DFT results

* amorphous Si0.78Al0.14B0.08O1.52N0.25: r2SCAN+rVV10 (remark: a learned potential made the glass) ion-clamped dielectric constant 2.42, ε_static 4.77
* amorphous SnO2-ZnO-In2O3-Ga2O3 (molar ratio 60.4:21.3:10.1:8.3): r2SCAN+rVV10 (remark: a learned potential made the glass) ion-clamped dielectric constant 4.26, ε_static 14.9
* amorphous Hf0.76Si0.17Al0.07O0.79N0.79: r2SCAN+rVV10 (remark: a learned potential made the glass) ion-clamped dielectric constant 5.37, ε_static 21.4
* amorphous S58Si26Ag16: r2SCAN+rVV10 (remark: a learned potential made the glass) ion-clamped dielectric constant 5.44, ε_static 9.41
* amorphous Ta2O5-ZrO2 (molar ratio 85.2:14.8): r2SCAN+rVV10 (remark: a learned potential made the glass) ion-clamped dielectric constant 4.41, ε_static 21.5